Simulation summary

Formula; Symmetry; System; Method; Remark; Result
inward diffusion of N at the Al-terminated Al3Ta(110) surface; -; the most weakly bound atom of an adsorbed layer of 4.3 N atoms/nm² (3 per cell), with the others left on the surface, from its most stable site on the surface to that up to 2.15 Å deep; r2SCAN+rVV10 + harmonic transition-state theory on rescaled rev-vdW-DF2 geometries and vibrations; not checked against measurements; "log10 of the rate constant in s⁻¹ (200 °C) -0.2; log10 of the rate constant in s⁻¹ (300 °C) 2.2; log10 of the rate constant in s⁻¹ (400 °C) 3.8"
Si vacancy with N in place of C beside it near the interface of nitrided SiO2 on the polar faces of 4H-SiC; -; 3.2 Å into the 4H-SiC from interface 1, the Si face, (0001), of 4H-SiC against nitrided SiO2; r2SCAN; "one site in one model; the same calculation in HSE06 missed its lab check"; "transition level above valence band of 4H-SiC (-1/-2) 1.73 eV; transition level above valence band of 4H-SiC (-2/-3) 2.41 eV"
ScCp2Cl adsorbed on Al/Sc-terminated Al3Sc(111) precovered with 10.3 H per nm²; -; 2.03 nm² cell; optB88-vdW//rev-vdW-DF2; the same calculation in rev-vdW-DF2 missed its lab check on clean surfaces; "adsorption energy (negative if bound) -1.36 eV; change in adsorption energy from the clean surface (positive if weaker) 0.15 eV"
amorphous In-Ga-Zn oxide (In:Ga:Zn = 3:2:1); -; "O atom (bonded to 3 In and 1 Ga; 2.83 Å from the defect) at an O vacancy holding one H (charge +1; as H on metal; the missing O was bonded to 2 In and 1 Ga; nearest metals Ga at 1.8 Å, In at 2.2 Å, In at 2.3 Å, In at 3.6 Å and Ga at 3.7 Å)"; LAK on r2SCAN geometries; "such values missed their lab check; a learned potential made the glass"; quadrupole coupling C_Q of ¹⁷O -2.39 MHz
CH₂OH on the (110) surface of molybdenum precovered with 2.9 (CH₃)₃CN species per nm²; -; 1.75 nm² cell; r2SCAN+rVV10//rev-vdW-DF2; the same calculation in rev-vdW-DF2 missed its lab check on clean surfaces; formation energy (against CH4(g), H2O(g) and H2(g)) 0.73 eV
O vacancy with added N near the interface of monoclinic HfO₂(001) on amorphous SiO₂; -; 0.5 Å into the monoclinic HfO2 from interface 2; HISS; "one site in one model; involves a charge at which the stack's own anions bond to each other; the same calculation in HSE06 missed its lab check"; "transition level above valence band of monoclinic HfO2 (+2/+1) 1.52 eV; transition level above valence band of monoclinic HfO2 (+2/0) 1.46 eV; transition level above valence band of monoclinic HfO2 (+1/0) 1.39 eV"
Mg diffusion in bulk hcp Ru; -; -; RPBE; the same calculation in r2SCAN missed its lab check; migration barrier of the pair of substitutional Mg and a vacancy on Ru sites 2.16 eV
HfZrO4; Pc; Al on Zr's site next to La on Zr's site, polar orthorhombic phase, Hf and Zr in alternate (001) planes, charge -1, spin 1/2, about C1 symmetry, nucleus: O with 1 O at 2.09 Å, 2 Hf at 2.14 to 2.21 Å and 1 Zr at 2.15 Å, with the most spin; DD-PBE0 on HSE06 geometries; this charge is never the stable one; "isotropic ¹⁷O hyperfine coupling a -79.6 MHz; axial ¹⁷O hyperfine coupling b (A∥ = a + 2b) -80.7 MHz; quadrupole coupling eQVzz/h of ¹⁷O -8.00 MHz; net spin on the atom (in its Voronoi cell) 0.502 electrons"
Y on Al's site near the interface of amorphous Al2O3 on amorphous InGa3Zn2O8; -; 0.2 Å into the amorphous InGa3Zn2O8 from interface 1, at a site bonded to 5 O; HSE06; one site in one model; "net spin moment (charge state 0) 0.00 μB; length of the Y atom's shortest bond, to O (charge state 0) 2.109 Å; intrinsic atomic orbital (IAO) charge of the Y atom (charge state 0) 1.26 e"
cubic AlAs; F4̄3m; carbon on the arsenic sublattice at the Al-core 90° Shockley partial dislocation, Burgers vector 1/6⟨112⟩, line along ⟨110⟩, glide plane (111), core structure: glide set, with the double-period reconstruction, one defect per 16.1 Å of line; HSE06 on r2SCAN geometries; "not checked against measurements; includes the potential of a charged line, which depends on the cell"; "transition level above the bulk valence band (+1/0, at the core) 1.38 eV; transition level above the bulk valence band (0/-1, at the core) 1.41 eV"
a-InGaO (In:Ga = 3:1); -; "O atom (bonded to 3 In; 2.43 Å from the defect) at an O vacancy with one H 2.6 Å away (charge -1; as H on metal; the missing O was bonded to 3 In; the metals nearest to the vacant site are In at 1.6 Å, In at 2.2 Å, In at 2.5 Å, In at 2.8 Å and Ga at 3.0 Å)"; r2SCAN; "not checked against measurements; a learned potential made the glass; it may ionize in a larger cell; metals trap two of the electrons, and in HSE06 such forms are almost never as stable as charge +1; without the cell's charged background, about 0.2 eV higher per unit of positive charge; with the core hole its sign may differ"; "initial-state O 1s binding-energy shift (relative to its element's mean in the defect-free film) -0.70 eV; initial-state O 1s binding-energy shift (relative to the same atom without the defect) -0.25 eV"
adlayer of atomic O on Al/Cu-terminated η2-CuAl(001) (axes b < c < a); -; 1.23 nm² cell; rev-vdW-DF2; the surface itself rearranges; "work function (8.1 per nm²) 4.85 eV; mean Bader charge per adsorbate (8.1 per nm²) -1.64 e"
hydroxylated bixbyite In₂O₃(111) (3.4 bridging OH nm⁻²); -; "reaction O-SnMe(NMe2)2* + H2O → O-SnMe(NMe2)(OH)* + HNMe2 (co-reactant's ligand exchange; following O-H* + SnMe(NMe2)3 → O-SnMe(NMe2)2* + HNMe2; the grafted Sn is bonded to one O of the surface), 1.78 nm² cell"; transition-state theory on ωB97M-V//r2SCAN+rVV10; "r2SCAN+rVV10 missed its lab check on barriers; the barrier may be largely the molecule's release from another site"; "log10 of the rate of crossing the barrier in s⁻¹ (from the gas at 1 Torr, per free site, 100 °C) 3.0; log10 of the rate of crossing the barrier in s⁻¹ (from the gas at 1 Torr, per free site, 200 °C) 2.6; log10 of the rate of crossing the barrier in s⁻¹ (from the gas at 1 Torr, per free site, 300 °C) 2.4; log10 of the rate of crossing the barrier in s⁻¹ (from the gas at 1 Torr, per free site, 400 °C) 2.2; log10 of the rate constant of crossing the barrier in s⁻¹ (from the adsorbed state, 100 °C) 4.0; log10 of the rate constant of crossing the barrier in s⁻¹ (from the adsorbed state, 200 °C) 5.9"
rutile SnO₂; -; Zn-for-Sn substitution (Zn_{Sn}), charge +1, spin 3/2, about Cs symmetry, nucleus: Sn with 6 O at 2.06 to 2.09 Å, 4.24 Å from the atom with the most spin, mean of 2 alike; DD-PBE0 on HSE06 geometries; "a lower, rearranged state exists; the isotropic part lacks core polarization"; "isotropic ¹¹⁹Sn hyperfine coupling a 7.70 MHz; axial ¹¹⁹Sn hyperfine coupling b (A∥ = a + 2b) -0.41 MHz"
protolytic elimination of CH₄ from B(CH₃)₃ + N₂H₄ to form B(CH₃)₂(NHNH₂) in the gas phase; -; -; transition-state theory with Eckart tunneling on CCSD(T)//ωB97X-D3(BJ); the same calculation in ωB97M-V missed its lab check on rates; "log10 of the rate constant in cm³ molecule⁻¹ s⁻¹ (100 °C, high-pressure limit) -26.7; log10 of the rate constant in cm³ molecule⁻¹ s⁻¹ (200 °C, high-pressure limit) -24.2; log10 of the rate constant in cm³ molecule⁻¹ s⁻¹ (300 °C, high-pressure limit) -22.5; log10 of the rate constant in cm³ molecule⁻¹ s⁻¹ (400 °C, high-pressure limit) -21.2"
zinc-blende InP; F-43m; C on P's site next to O on P's site, in its lowest form at each charge; HSE06; -; "relaxation volume (charge 0) -33.4 Å³; slope of the formation energy with tensile biaxial strain in the (001) plane (charge 0, minimum over orientations) 117 meV/%; slope of the formation energy with tensile biaxial strain in the (001) plane (charge 0, maximum over orientations) 143 meV/%; slope of the formation energy with tensile strain under uniaxial stress along [110] (charge 0, minimum over orientations) 21 meV/%; slope of the formation energy with tensile strain under uniaxial stress along [110] (charge 0, maximum over orientations) 97 meV/%"